Simulation summary

Compound & System & Method & Remark & Result \\
\hline
hydroxylated monoclinic HfO2(-111), with 2.3 terminal OH and 2.3 bridging OH per nm² & C atom (bonded to 2 H and 2 C; one of 2 alike) of intact adsorbed BuOH, coverage 0.76 per nm² & HSE06 ΔSCF on r2SCAN+rVV10 geometries & not checked against measurements & core-level C 1s binding-energy shift (relative to C bonded to 2 H and 2 C in gaseous BuOH, a mean over 2 such atoms) 0.06 eV \\
amorphous InGaZnO$_{4}$ with 6.9 OH groups/nm² & C atom (bonded to H and 2 C; one of 5 alike) of intact adsorbed aniline, coverage 0.86 per nm² & r2SCAN ΔSCF on r2SCAN+rVV10 geometries & not checked against measurements; one small patch, and a learned potential made the glass; the surface is metastable, as it has a lower form & core-level C 1s binding-energy shift (relative to C bonded to H and 2 C in gaseous aniline, a mean over 5 such atoms) -0.09 eV; initial-state part of the C 1s shift (relative to C bonded to H and 2 C in gaseous aniline, a mean over 5 such atoms) 0.93 eV; final-state (screening) part of the C 1s shift (relative to C bonded to H and 2 C in gaseous aniline, a mean over 5 such atoms) -1.02 eV \\
clean (111) surface of aluminum & C atom (bonded to 2 H and C, and to Al of the surface; one of 2 alike) of intact adsorbed C2H4, coverage 0.91 per nm² & r2SCAN ΔSCF on r2SCAN+rVV10 geometries & not checked against measurements & core-level C 1s binding-energy shift (relative to C bonded to 2 H and C in gaseous C2H4, after adding the adsorbate-free surface's work function) -3.76 eV; initial-state part of the C 1s shift (relative to C bonded to 2 H and C in gaseous C2H4, after adding the adsorbate-free surface's work function) -0.37 eV; final-state (screening) part of the C 1s shift (relative to C bonded to 2 H and C in gaseous C2H4, after adding the adsorbate-free surface's work function) -3.39 eV \\
pristine TiN (100) facet & C atom (bonded to O and Co, and to Ti of the surface; one of 2 alike) of intact adsorbed CoCp(CO)2, coverage 0.86 per nm² & RPBE ΔSCF on r2SCAN+rVV10 geometries & not checked against measurements; partly dissociated, with a bond stretched by over 18% & core-level C 1s binding-energy shift (relative to C bonded to O and Co in gaseous CoCp(CO)2, after adding the adsorbate-free surface's work function) -4.08 eV \\
clean (110) surface of tungsten & C atom (in C3NiO3; bonded to O and Ni) of the adsorbed product of the step Ni(CO)4 → Ni(CO)3* + CO*, coverage 0.88 per nm² & RPBE ΔSCF on r2SCAN+rVV10 geometries & not checked against measurements; the product may have lower forms & core-level C 1s binding-energy shift (relative to C bonded to O and Ni in gaseous Ni(CO)4, after adding the adsorbate-free surface's work function) -3.19 eV \\
a-SiO$_{2}$ terminated by OSi(CH3)3 (2.1 nm⁻²) and OH (2.1 nm⁻²) & C atom (in C11H20O2; bonded to 2 C and O) of reacted 2,2,6,6-tetramethyl-3,5-heptanedione (enol) (turned into C12H23O2 (with CH3 from the slab, on Si)), coverage 0.69 per nm² & PBEsol ΔSCF on r2SCAN+rVV10 geometries & not checked against measurements; one small patch, and a learned potential made the glass; the surface is metastable, as it has a lower form; other products may be lower & core-level C 1s binding-energy shift (relative to C bonded to O and 2 C in gaseous Hthd, 1.32, 1.37 and 1.51 Å from its heavy neighbours) -1.68 eV \\
bare β-Si$_{3}$N$_{4}$ (0001) surface & C atom (in C4H11NSi; bonded to 2 H and Si, and to Si of the surface) of reacted SiMe3(NMe2) (split into C4H11NSi (on N and Si), H (on N) and CH3 (on Si)), coverage 0.67 per nm² & r2SCAN ΔSCF on r2SCAN+rVV10 geometries & not checked against measurements; the surface is metastable, as it has a lower form; other products may be lower & core-level C 1s binding-energy shift (relative to C bonded to 3 H and Si in gaseous SiMe3(NMe2)) -0.12 eV \\
bare AlN(10-10) & C atom (in C9H24HfN3; bonded to 2 H, N and C; one of 3 alike) of reacted Hf(NEtMe)4 (split into C9H24HfN3 (on Al and N) and C3H8N (on Al)), coverage 0.59 per nm² & HSE06 ΔSCF on r2SCAN+rVV10 geometries & not checked against measurements; other products may be lower & core-level C 1s binding-energy shift (relative to C bonded to 2 H, N and C in gaseous Hf(NEtMe)4) -0.04 eV \\
Si(100)-(2×1):H with H–Si–Si–H dimers & C atom (in C8H18N2Ni; bonded to 3 H and C; C-C 1.50 Å) of the adsorbed product of the step Si-H* + Ni(iPr-amd)2 → Si-Ni(iPr-amd)* + HiPr-amd (iPr-amd = N,N'-diisopropylacetamidinato), coverage 0.85 per nm² & HSE06 ΔSCF on r2SCAN+rVV10 geometries & not checked against measurements; the product may have lower forms & core-level C 1s binding-energy shift (relative to C bonded to 4 H in gaseous CH4) -0.31 eV \\
distorted, bare (100) slab of cubic TaN & C atom (in C12H30N4W; bonded to 3 H and N; one of 4 alike) of reacted W(NtBu)2(NMe2)2 (split into C10H24N3W (on N and Ta) and C2H6N (on Ta)), coverage 0.65 per nm² & RPBE ΔSCF on r2SCAN+rVV10 geometries & not checked against measurements; the thin slab distorts; the surface is metastable, as it has a lower form; the slab is probably too thin, so it may be 0.4 eV off; other products may be lower & core-level C 1s binding-energy shift (relative to C bonded to 3 H and N in gaseous W(NtBu)2(NMe2)2, after adding the adsorbate-free surface's work function) -1.79 eV \\
(111) surface of iridium with 25% of its fcc hollows occupied by oxygen in a 2×2 superstructure & C atom (bonded to 3 H and N; C-N 1.38 Å; one of 3 alike) of intact adsorbed Al(NMe2)3, coverage 0.98 per nm² & PBEsol ΔSCF on r2SCAN+rVV10 geometries & not checked against measurements & core-level C 1s binding-energy shift (relative to C bonded to 3 H and N in gaseous Al(NMe2)3, after adding the adsorbate-free surface's work function) -0.57 eV \\
clean (111) surface of copper & C atom (bonded to 3 H and C; one of 2 alike) of intact adsorbed SiH3(NEt2), coverage 1.14 per nm² & r2SCAN ΔSCF on r2SCAN+rVV10 geometries & not checked against measurements; the hole is probably overscreened in this small cell & core-level C 1s binding-energy shift (relative to C bonded to 3 H and C in gaseous SiH3(NEt2), after adding the adsorbate-free surface's work function) -0.78 eV; final-state (screening) part of the C 1s shift (relative to C bonded to 3 H and C in gaseous SiH3(NEt2), after adding the adsorbate-free surface's work function) -2.00 eV \\
bare NiAl(110) & C atom (bonded to H and 2 C; one of 5 alike) of intact adsorbed aniline, coverage 1.08 per nm² & PBEsol ΔSCF on r2SCAN+rVV10 geometries & not checked against measurements & core-level C 1s binding-energy shift (relative to C bonded to H and 2 C in gaseous aniline, a mean over 5 such atoms, after adding the adsorbate-free surface's work function) -0.50 eV \\
C-type (bixbyite) In$_{2}$O$_{3}$(111) without adsorbates & C atom (bonded to H and 2 C; one of 3 alike) of intact adsorbed pyridine, coverage 0.56 per nm² & HSE06 ΔSCF on r2SCAN+rVV10 geometries & not checked against measurements & core-level C 1s binding-energy shift (relative to C bonded to H and 2 C in gaseous pyridine, a mean over 3 such atoms) 0.08 eV \\
bare Ge(100), with buckled dimers (p(2×2)) & C atom (bonded to 3 H and Al; one of 2 alike) of intact adsorbed AlMe3, coverage 0.78 per nm² & r2SCAN ΔSCF on r2SCAN+rVV10 geometries & not checked against measurements; at best metastable, as a reacted form is lower & core-level C 1s binding-energy shift (relative to C bonded to 3 H and Al in gaseous AlMe3) -1.17 eV; initial-state part of the C 1s shift (relative to C bonded to 3 H and Al in gaseous AlMe3) 0.92 eV; final-state (screening) part of the C 1s shift (relative to C bonded to 3 H and Al in gaseous AlMe3) -2.09 eV \\
amorphous Ta$_{2}$O$_{5}$ with 4.7 OH groups/nm² & C atom (in C2H6AlO; bonded to 3 H and C) of the adsorbed product of the step O-AlEt2* + H2O → O-AlEt(OH)* + C2H6 (earlier: AlEt3 monomer binds at O-H and loses Et as C2H6), coverage 0.79 per nm² & r2SCAN ΔSCF on r2SCAN+rVV10 geometries & not checked against measurements; one small patch, and a learned potential made the glass; the surface is metastable, as it has a lower form; the product may have lower forms & core-level C 1s binding-energy shift (relative to C bonded to 3 H and C in gaseous AlEt3) -1.25 eV; initial-state part of the C 1s shift (relative to C bonded to 3 H and C in gaseous AlEt3) -0.25 eV; final-state (screening) part of the C 1s shift (relative to C bonded to 3 H and C in gaseous AlEt3) -1.00 eV \\